GaSb<sub>2</sub>P<sub>2</sub>As [P3m1] | PET-OMAD-S (machine-learned potential) (remark: doubtful: it relaxed to a cell whose proportions differ from the given one's by over 8%) | formation enthalpy: 0.1 eV per atom
GaAlO3 [R3c] | r2SCAN+D4 (remark: doubtful: it includes the strain energy of another functional's geometry) | structural energy difference relative to the R3 form: -4.89 meV/atom
AgCu<sub>2</sub>Al [R-3m] | optB88-vdW | volume: 14 A^3/atom
ScIn<sub>3</sub>C<sub>3</sub> [P-6m2] | PET-OMat-S (machine-learned potential) | formation enthalpy: 0.9 eV per atom
AgSn<sub>3</sub> [Pm-3m] | GGA-PBE (remark: without LO-TO splitting) | highest phonon wavenumber at q = 0 (without LO–TO splitting): 101 cm^-1
In<sub>3</sub>GaTe<sub>2</sub>Se<sub>2</sub> [F222], at 1.5 GPa | r²SCAN | volume: 28 A^3/atom
ordered AlP<sub>0.5</sub>Sb<sub>0.5</sub> [R3m], at 8 GPa | GGA-PBEsol | volume: 22 A^3/atom
ordered TiCl<sub>1.5</sub>Br<sub>1.5</sub>, atomically thin sheet, +2% biaxial strain in its plane | PET-OMat-S (machine-learned potential) | strain energy per atom: 2.199 meV/atom | average in-plane stress σ<sub>2D</sub> (+ tensile, − compressive): 0.374 N/m
Mn6InSb [P-6m2], no spin | PW91 | electronic density of states near the Fermi level (within about 0.2 eV): 2.541 states/eV per atom
Te [C2/m] | r2SCAN+rVV10 | computed electronic band gap: 0.0 eV [experiment: Te (helical chains): band gap = 0.33 eV]
ordered Mg<sub>0.25</sub>Zn<sub>0.75</sub>O [P3m1], +0.8% biaxial strain in the (0001) plane | WC | CBM effective mass: 0.19 m_0
ordered Ge<sub>0.75</sub>Si<sub>0.25</sub> [P6<sub>3</sub>mc] | GGA-PBEsol | formation enthalpy: 0.0 eV per atom